Computed values

According to PBEsol, TaInSeS (Pmm2) (1 + 1 superlattice) has a mean Se–neighbor distance (3 nearest neighbors) of 2.570 Å.